Simulation summary

At the r2SCAN+rVV10 level, the 5-cation-layer unsupported (011) slab of polar Pmn2_1 HfO2 (indexed on a 3.4 × 5.1 × 3.8 Å cell, at -3% biaxial strain, bare, faces named by its polarization as cut) (remark: not checked against measurements; the film left that phase as it relaxed, and what it became depends on the search) shows a mean bond length in cation layer 1 (counted from the polarization's positive face) of 2.096 Å, a mean bond length in cation layer 2 (counted from the polarization's positive face) of 2.102 Å, a mean bond length in cation layer 3 (counted from the polarization's positive face) of 2.101 Å, a mean bond length in cation layer 4 (counted from the polarization's positive face) of 2.102 Å and a mean bond length in cation layer 5 (counted from the polarization's positive face) of 2.096 Å.